Simulation summary

When Cd3SeTe2 (010) (space group Imm2, orthorhombic) (slab thickness = 6.7 Å) is calculated with DFT-r2SCAN, the EA is 3.79 eV. When S substituting for Cl (site 4 of 8) in MgZn3Cl8 (space group P1) (1 in 16) is calculated with vdW-DF-C09, the total spin magnetic moment of the cell is 1 μ_B and the maximum local spin moment is 0.777 μ_B. When the (110) surface of VMnB8 (space group P2/m) (4.9 Å film) is calculated with DFT-PBE (remark: doubtful), the ⟨d_NN⟩ is 1.736 angstrom, the geometric slab thickness excluding atomic radii is 3.188 angstrom and the min. internuclear distance is 1.639 angstrom. When a neutral Li interstitial (Li_i) in rock-salt lithium fluoride (supercell size: 54 atoms, chemical potential limit: Li-rich) is calculated with PET-OMat-S (machine-learned potential), the formation energy E_f is 1.29 eV. We ran DFT (LDA) on a free-standing 2D crystal of SnPtS2Se2 (space group C2/m, monoclinic) (3-layer slab) (remark: doubtful) and found that its effective mass of electrons is 0.50 mₑ. When WMoS3Se (space group Cm, monoclinic) is calculated with r2SCAN+D3(BJ), the a-axis length is 25.72 angstrom, the cell length b is 3.201 angstrom and the lattice parameter c is 5.540 angstrom. When orthorhombic barium dichloride (001) (slab thickness = 18.7 Å) is calculated with DFT-PBEsol, the valence band maximum below the vacuum level is 6.56 eV. We ran HSE06@PBE on a sheet of AsSbSeTe2 (space group R3m) (3 layers) (remark: doubtful) and found that its EA is 4.15 eV.